{"formula": "HfO₂/SiO₂ (La-doped) on Si(001)", "case": "O atom (bonded to 2 Si at 1.66 Å and 1 La at 2.98 Å; 2.8 Å into the amorphous SiO2 from the Si/SiO2 interface at the channel's upper face) in a stack", "xc": "PBEsol ΔSCF on HSE06 geometries", "remark": "atoms' shifts narrowly missed their lab check; one small model of the interface", "O 1s photoelectron peak shift in binding energy, zeroed at the mean line within the amorphous SiO₂ film on the channel's upper side [eV]": 0.39, "initial-state part of ΔEB(O 1s) w.r.t. the mean EB of interior sites in the amorphous SiO₂ atop the channel [eV]": 0.62, "final-state shift ΔE_final(O 1s) from the mean line inside the a-SiO₂ on the upper channel surface [eV]": -0.23}
{"formula": "am-InGaZnO₄", "case": "O atom (neighbours Ga at 1.86 Å (which has 4 O), Zn at 1.95 Å (4 O), In at 2.13 Å (6 O); 1.99 Å from the defect) at an O vacancy (charge +2; the missing O was bonded to 2 Ga and 1 Zn; nearest metals Ga at 2.1 Å, Zn at 2.2 Å, Ga at 2.6 Å, Zn at 3.0 Å and In at 3.2 Å)", "xc": "LAK ΔSCF on r²SCAN geometries", "remark": "not checked against measurements; a learned potential made the glass; without the cell's charged background, about 0.2 eV higher per unit of positive charge", "oxygen 1s core-level binding energy minus its mean value in the film without defects [eV]": 0.31}
{"formula": "SiO₂(101) (α-cristobalite, single SiOH: 4.9 nm⁻²)", "case": "O atom (in C4H12NOSi; bonded to H and Si; accepting an H bond from O, donating an H bond to O) of the adsorbed product of the step O-SiH2(NEt2)* + N2O → O-SiH(NEt2)(OH)* + N2 (earlier: SiH2(NEt2)2 binds at O-H and loses NEt2 as HNEt2), coverage 0.61 per nm²", "xc": "PBEsol ΔSCF on r²SCAN+rVV10 geometries", "remark": "not checked against measurements; the product may have lower forms", "O 1s binding energy shift relative to O bonded to N in gas-phase N₂O [eV]": -3.62}
{"formula": "SiO₂ on the (001) surface of Si₀.₇₅Ge₀.₂₅ constrained in plane to the silicon lattice", "case": "O atom (bonded to 2 Si at 1.65 to 1.66 Å with an angle of 149°; 4.1 Å from the defect's centre; 0.2 Å into the Si0.75Ge0.25 from the interface) at interstitial H (charge -1; 0.5 Å into the Si0.75Ge0.25 from the interface) in a stack", "xc": "HSE06 ΔSCF", "remark": "atoms' shifts narrowly missed their lab check; one small model of the interface; the alloy is an ordered stand-in", "O 1s binding energy shift with respect to the same atom without the defect [eV]": -0.36}
{"formula": "α-aluminum(III) oxide", "sg": "R3̄c, no. 167", "case": "C–O complex (C_Al–Oᵢ), charge -1, atom: O with 1 C at 1.17 Å, part of the defect", "xc": "r²SCAN ΔSCF", "remark": "such values missed their lab check", "EB(O 1s) − EB(O 1s, perfect crystal) [eV]": -0.11, "initial-state O 1s binding-energy shift with respect to the pristine crystal [eV]": -0.24, "screening contribution to the O 1s binding-energy shift with respect to the pristine crystal [eV]": 0.13}
{"formula": "amorphous In-Ga-Zn oxide (In:Ga:Zn = 2:1:2)", "case": "O atom (of those within 4 Å) whose 1s level changes most at an O vacancy (charge +2)", "xc": "LAK ΔSCF on r²SCAN geometries", "remark": "not checked against measurements; a learned potential made the glass; without the cell's charged background, about 0.2 eV higher per unit of positive charge; some sites include a lasting rearrangement of the glass", "mean O 1s binding energy of 16 sites minus that of all O atoms in the defect-free film [eV]": 0.27, "O 1s core-level binding energy shift relative to the O average in the defect-free film (minimum over 16 sites) [eV]": -0.71, "O 1s binding energy minus its mean over O atoms in the defect-free film, highest of 16 sites [eV]": 0.90}
{"formula": "amorphous ZrO2 on amorphous Al2O3", "case": "O atom (bonded to 1 Al at 1.85 Å and 2 Zr at 2.04 to 2.15 Å; 2.9 Å from the defect's centre; 1.7 Å into the amorphous ZrO2 from the interface) at an O vacancy (charge 0; 3.1 Å into the amorphous ZrO2 from the interface) in a stack", "xc": "r²SCAN ΔSCF on HSE06 geometries", "remark": "atoms' shifts narrowly missed their lab check; one small model of the interface; includes a wider rearrangement of the stack", "ΔBE(O 1s) vs. the interior mean of defect-free amorphous ZrO₂ [eV]": 0.69}
{"formula": "Ru(0001), with a quarter layer of O in hcp hollows (2×2)", "case": "O atom (bonded to S, and to Ru of the surface) of intact adsorbed MeSO3H, coverage 0.99 per nm²", "xc": "r²SCAN ΔSCF on r²SCAN+rVV10 geometries", "remark": "not checked against measurements; at best metastable, as a reacted form is lower", "core-level O 1s binding-energy shift (relative to O bonded to S in gaseous MeSO3H, after adding the adsorbate-free surface's work function) [eV]": -1.17, "initial-state part of the O 1s shift (relative to O bonded to S in gaseous MeSO3H, after adding the adsorbate-free surface's work function) [eV]": 1.36, "final-state (screening) part of the O 1s shift (relative to O bonded to S in gaseous MeSO3H, after adding the adsorbate-free surface's work function) [eV]": -2.53}
{"formula": "amorphous phase of In-Ga-Zn-O with 10:1:1 cation stoichiometry", "case": "O atom (neighbours In at 2.12 Å (which has 5 O), In at 2.18 Å (6 O), In at 2.26 Å (6 O); 2.78 Å from the defect) at interstitial H (charge -1; as H on metal; nearest metals In at 1.9 Å, In at 2.3 Å, In at 2.9 Å, Ga at 3.1 Å and Ga at 3.4 Å)", "xc": "LAK ΔSCF on r²SCAN geometries", "remark": "not checked against measurements; a learned potential made the glass; usually not the lowest form at this charge; without the cell's charged background, about 0.2 eV higher per unit of positive charge", "oxygen 1s core-level binding energy minus its mean value in the film without defects [eV]": -0.41}
{"formula": "hydroxylated MgO(111) (13.1 bridging OH/nm²)", "case": "O atom (bonded to O and 3 Mg of the surface) of reacted atomic O (turned into HO2 (with OH from the slab, on Mg)), coverage 1.09 per nm²", "xc": "HSE06 ΔSCF on r²SCAN+rVV10 geometries", "remark": "not checked against measurements; other products may be lower; less sure, as electrons probably drifted into a level that the hole pulls down", "shift in O 1s core ionisation energy relative to oxygen attached to 2 H in H₂O gas [eV]": -4.94}
{"formula": "amorphous Al₂O₃ capped with amorphous HfO₂", "case": "O atom (bonded to 3 Hf at 2.05 to 2.14 Å; 3.8 Å from the defect's centre; 4.1 Å into the amorphous HfO2 from the interface) at interstitial H (charge -1; 4.2 Å into the amorphous HfO2 from the interface) in a stack", "xc": "HSE06 ΔSCF", "remark": "atoms' shifts narrowly missed their lab check; one small model of the interface; includes a wider rearrangement of the stack", "ΔBE(O 1s) vs. the interior mean of defect-free amorphous HfO₂ [eV]": -0.46}
{"formula": "m-phase HfO₂(001) on an amorphous SiO₂ layer", "case": "O atom (bonded to 1 Si at 1.64 Å and 2 Hf at 2.08 to 2.35 Å; at the interface) in a stack", "xc": "r²SCAN ΔSCF on HSE06 geometries", "remark": "atoms' shifts narrowly missed their lab check; one small model of the interface", "EB(O 1s) − mean EB(O 1s, monoclinic HfO₂ interior) [eV]": 1.19}
{"formula": "SiO2 on Si(110)", "case": "O atom (bonded to 2 Si at 1.62 to 1.66 Å with an angle of 142°; 3.3 Å from the defect's centre; 0.9 Å into the amorphous SiO2 from the interface) at a Si dangling bond (backed by three Si, a centre of the Pb family) (charge 0; spin moment 1 μB; 0.8 Å into the Si from the interface) in a stack", "xc": "HSE06 ΔSCF", "remark": "atoms' shifts narrowly missed their lab check; one small model of the interface; the mean of any spin-split line", "O 1s binding energy shift with respect to the same atom without the defect [eV]": 0.01}
{"formula": "a-GaZnO (Ga:Zn = 5:1)", "case": "O atom (neighbours Ga at 1.86 Å (which has 4 O), Ga at 1.87 Å (5 O), Ga at 1.87 Å (5 O)), defect-free, quenched sample 1", "xc": "HSE06 ΔSCF on r²SCAN geometries", "remark": "not checked against measurements; a learned potential made the glass", "oxygen 1s core-level binding energy minus its mean value in the film without defects [eV]": 0.63}
{"formula": "amorphous SiO₂ capped with amorphous Al₂O₃", "case": "O atom (bonded to 1 Si at 1.63 Å and 2 Al at 1.87 to 1.88 Å; 2.5 Å from the defect's centre; 1.1 Å into the amorphous Al2O3 from the interface) at an O vacancy with added F (charge +1; 0.3 Å into the amorphous Al2O3 from the interface) in a stack", "xc": "HSE06 ΔSCF", "remark": "atoms' shifts narrowly missed their lab check; one small model of the interface; includes a wider rearrangement of the stack", "O 1s binding energy shift with respect to the same atom without the defect [eV]": 1.45}
{"formula": "Al₀.₂₅Ga₀.₇₅N(0001)–Al₂O₃ interface structure", "case": "O atom (bonded to 3 Al at 1.75 to 1.83 Å; 2.4 Å from the defect's centre; 1.3 Å into the amorphous Al2O3 from the interface at the N face (000-1) of Al0.25Ga0.75N) at an O vacancy (charge 0; 2.9 Å into the amorphous Al2O3 from the interface at the N face (000-1) of Al0.25Ga0.75N) in a stack", "xc": "HSE06 ΔSCF", "remark": "atoms' shifts narrowly missed their lab check; one small model of the interface; the glass has partly ordered", "ΔBE(O 1s) vs. the interior mean of defect-free amorphous Al₂O₃ [eV]": 0.62}
{"formula": "amorphous phase of In-Ga-Zn-O with 4:1:1 cation stoichiometry", "case": "O atom (neighbours Zn at 2.01 Å (which has 4 O), In at 2.16 Å (6 O), In at 2.17 Å (7 O), In at 2.44 Å (6 O)), defect-free, quenched sample 4", "xc": "r²SCAN ΔSCF", "remark": "not checked against measurements; a learned potential made the glass", "oxygen 1s core-level binding energy minus its mean value in the film without defects [eV]": -0.43}
{"formula": "ordered Hf₀.₅Zr₀.₅O₂", "sg": "Pc, no. 7", "case": "F–vacancy complex (F_O–Vac_O), polar orthorhombic phase, Hf and Zr in alternate (001) planes, charge -3, on the O site with 2 Hf at 2.04 to 2.13 Å and 1 Zr at 2.17 Å and the O site with 2 Zr at 2.04 to 2.16 Å and 1 Hf at 2.13 Å, atom: O with 2 Hf at 2.06 to 2.17 Å and 2 Zr at 2.16 to 2.77 Å, 5.4 Å from the defect", "xc": "r²SCAN ΔSCF", "remark": "such values missed their lab check", "O 1s BE shift referenced to the same crystallographic site in the pristine host [eV]": -0.86, "O 1s XPS chemical shift vs. the mean of all oxygen sites in the defect-free crystal [eV]": -0.65, "initial-state component of the oxygen 1s XPS chemical shift, referenced to the same crystallographic site in the defect-free host [eV]": -0.80, "final-state contribution to the O 1s core-level shift relative to the same site in the perfect crystal [eV]": -0.06}
{"formula": "Ru(0001)/amorphous SiO₂/Ru(0001) with an excess of 1.1 O atoms nm⁻²", "case": "O atom (bonded to 2 Si at 1.66 to 1.67 Å and 1 Ru at 2.44 Å; 2.5 Å into the amorphous SiO2 from the electrode's outer plane) in a stack", "xc": "PBEsol ΔSCF on r²SCAN geometries", "remark": "atoms' shifts narrowly missed their lab check; one small model of the interface; the shift's zero is unsure by a few tenths of an eV", "O 1s XPS chemical shift referenced to the average binding energy of amorphous SiO₂ sites 3 to 5.5 Å from the metal [eV]": -0.10, "initial-state contribution to the O 1s core-level shift relative to the mean line in the amorphous SiO₂ at 3 to 5.5 Å from the metal [eV]": 0.68, "O 1s binding-energy shift due to final-state effects (reference: average line in amorphous SiO₂, 3 to 5.5 Å from the metal) [eV]": -0.78}
{"formula": "amorphous phase of In-Ga-Zn-O with 2:1:1 cation stoichiometry", "case": "O atom (neighbours Ga at 1.86 Å (which has 4 O), Ga at 1.94 Å (5 O), Ga at 2.13 Å (5 O), Zn at 2.17 Å (5 O); 3.79 Å from the defect) at an O vacancy holding one H (charge +1; as H on metal; the missing O was bonded to 1 In, 1 Ga and 2 Zn; nearest metals In at 1.9 Å, Zn at 2.0 Å, Zn at 2.1 Å, Ga at 2.2 Å and Ga at 3.6 Å)", "xc": "HSE06 ΔSCF on r²SCAN geometries", "remark": "not checked against measurements; a learned potential made the glass; without the cell's charged background, about 0.2 eV higher per unit of positive charge", "oxygen 1s core-level binding energy minus its mean value in the film without defects [eV]": 0.30}
{"formula": "a-InZnO (In:Zn = 1:2)", "case": "O atom (neighbours In at 2.04 Å (which has 4 O), Zn at 2.05 Å (5 O), Zn at 2.06 Å (4 O), In at 2.20 Å (4 O); 2.32 Å from the defect) at an O vacancy holding one H (charge +1; as H on metal; the missing O was bonded to 4 In; nearest metals In at 1.9 Å, In at 2.2 Å, In at 2.5 Å, Zn at 2.9 Å and In at 2.9 Å)", "xc": "LAK ΔSCF on r²SCAN geometries", "remark": "not checked against measurements; a learned potential made the glass; without the cell's charged background, about 0.2 eV higher per unit of positive charge", "oxygen 1s core-level binding energy minus its mean value in the film without defects [eV]": 0.38}
{"formula": "diamond-cubic germanium", "sg": "Fd3̄m, no. 227", "case": "N–O complex (N_Ge–Oᵢ), at the measured lattice, charge -1, atom: O with 2 Ge at 1.77 to 1.81 Å, part of the defect", "xc": "PBEsol ΔSCF on r²SCAN geometries", "remark": "such values missed their lab check; one k-point can split like atoms by about 0.3 eV", "O 1s core-level binding energy shift relative to interstitial O in charge state 0 [eV]": 0.01}
{"formula": "monoclinic hafnium(IV) oxide", "case": "Pd incorporated on the Hf sublattice (Pd_Hf), charge 0, atom: O with 1 Pd at 1.96 Å and 2 Hf at 2.07 to 2.10 Å, 2.0 Å from the defect", "xc": "PBEsol ΔSCF on r²SCAN geometries", "remark": "such values missed their lab check", "O 1s BE shift referenced to the same crystallographic site in the pristine host [eV]": 0.44, "O 1s XPS chemical shift vs. the mean of all oxygen sites in the defect-free crystal [eV]": 0.21}
{"formula": "amorphous phase of In-Ga-Zn-O with 1:4:1 cation stoichiometry", "case": "O atom (neighbours Ga at 1.95 Å (which has 5 O), Ga at 1.99 Å (5 O), Ga at 2.01 Å (5 O), Ga at 2.08 Å (6 O)), defect-free, quenched sample 2", "xc": "HSE06 ΔSCF on r²SCAN geometries", "remark": "not checked against measurements; a learned potential made the glass", "oxygen 1s core-level binding energy minus its mean value in the film without defects [eV]": 0.25}
{"formula": "amorphous In-Zn oxide (In:Zn = 1:5)", "case": "O atom (neighbours Zn at 1.86 Å (which has 3 O), Zn at 1.89 Å (3 O), Zn at 1.94 Å (5 O); 2.99 Å from the defect) at interstitial H (charge -1; as H on metal; nearest metals Zn at 1.6 Å, Zn at 1.9 Å, Zn at 2.4 Å, Zn at 2.4 Å and Zn at 2.9 Å)", "xc": "r²SCAN ΔSCF", "remark": "not checked against measurements; a learned potential made the glass; usually not the lowest form at this charge; without the cell's charged background, about 0.2 eV higher per unit of positive charge", "oxygen 1s core-level binding energy minus its mean value in the film without defects [eV]": -0.38}
{"formula": "Si₄O₅N₂ on (001)-oriented Si", "case": "O atom (bonded to 2 Si at 1.59 to 1.76 Å with an angle of 162°; 2.2 Å from the defect's centre; 2.5 Å into the amorphous Si4O5N2 from the interface) at interstitial H (charge -1; 4.2 Å into the amorphous Si4O5N2 from the interface) in a stack", "xc": "PBEsol ΔSCF on HSE06 geometries", "remark": "atoms' shifts narrowly missed their lab check; one small model of the interface", "ΔBE(O 1s) vs. the interior mean of defect-free amorphous Si₄O₅N₂ [eV]": -1.67, "initial-state component of the O 1s binding-energy shift, referenced to the average peak position inside the pristine a-Si₄O₅N₂ [eV]": -1.24, "final-state term in ΔEB(O 1s), taking the interior mean of the defect-free amorphous Si₄O₅N₂ as zero [eV]": -0.43}
{"formula": "a-GaZnO (Ga:Zn = 1:1)", "case": "O atom (of a hydroxyl; neighbours Zn at 1.95 Å (which has 3 O), Zn at 1.98 Å (4 O), Zn at 2.26 Å (5 O); H at 0.975 Å; 0.98 Å from the defect) at an O vacancy holding two H (charge +2; as one H on metal and a hydroxyl; the missing O was bonded to 2 Ga and 1 Zn; nearest metals Ga at 1.7 Å, Ga at 2.1 Å, Zn at 2.2 Å, Zn at 3.3 Å and Zn at 3.5 Å)", "xc": "r²SCAN ΔSCF", "remark": "a learned potential made the glass; without the cell's charged background, about 0.2 eV higher per unit of positive charge", "oxygen 1s core-level binding energy minus its mean value in the film without defects [eV]": 1.26}
{"formula": "baddeleyite (zirconium(IV) oxide)", "case": "Ga–vacancy complex (Ga_Zr–Vac_O), charge -1, on the O site with 3 Zr at 2.05 to 2.16 Å, atom: O with 1 Ga at 2.08 Å and 3 Zr at 2.20 to 2.27 Å, 2.1 Å from the defect", "xc": "r²SCAN ΔSCF", "remark": "such values missed their lab check", "O 1s BE shift referenced to the same crystallographic site in the pristine host [eV]": -0.40, "O 1s XPS chemical shift vs. the mean of all oxygen sites in the defect-free crystal [eV]": -0.18, "initial-state component of the oxygen 1s XPS chemical shift, referenced to the same crystallographic site in the defect-free host [eV]": -0.17, "final-state contribution to the O 1s core-level shift relative to the same site in the perfect crystal [eV]": -0.23}
{"formula": "wurtzite zinc monoxide", "case": "Sn–Sn complex (Sn_Zn–Sn_Zn), charge +2, atom: O with 2 Zn at 1.99 to 2.01 Å and 2 Sn at 2.15 Å, 2.1 Å from the defect", "xc": "r²SCAN ΔSCF", "remark": "such values missed their lab check", "EB(O 1s) − EB(O 1s, perfect crystal) [eV]": 0.80, "initial-state O 1s binding-energy shift with respect to the pristine crystal [eV]": 1.33, "screening contribution to the O 1s binding-energy shift with respect to the pristine crystal [eV]": -0.53}
{"formula": "O-enriched TiN(001)/monoclinic HfO₂(010)/TiN(001) heterostructure (O excess of 3.7 nm⁻²)", "case": "O atom (bonded to 1 Ti at 1.93 Å and 2 Hf at 2.13 to 2.25 Å; 3.1 Å from the defect's centre; 2.1 Å into the monoclinic HfO2(010) from the electrode's outer plane) at O on N's site (in the electrode's outer plane) in a stack", "xc": "r²SCAN ΔSCF", "remark": "atoms' shifts narrowly missed their lab check; one small model of the interface; the shift's zero is unsure by a few tenths of an eV", "O 1s CLS vs. the average BE 3–5.5 Å from the metal in defect-free m-HfO₂(010) [eV]": -0.51}
{"formula": "uncovered (110) face of tungsten", "case": "O atom (bonded to H and C, and to W of the surface) of intact adsorbed acetic acid, coverage 0.88 per nm²", "xc": "PBEsol ΔSCF on r²SCAN+rVV10 geometries", "remark": "not checked against measurements; at best metastable, as a reacted form is lower", "ΔBE(O 1s) vs. O bonded to H and C in AcOH(g), bare-surface work function added [eV]": -1.79}
{"formula": "amorphous phase of In-Ga-Zn-O with 1:3:2 cation stoichiometry", "case": "O atom (neighbours Ga at 1.92 Å (which has 4 O), In at 2.17 Å (5 O), In at 2.22 Å (6 O), In at 2.47 Å (6 O)), defect-free, quenched sample 1", "xc": "HSE06 ΔSCF on r²SCAN geometries", "remark": "not checked against measurements; a learned potential made the glass", "oxygen 1s core-level binding energy minus its mean value in the film without defects [eV]": -0.02}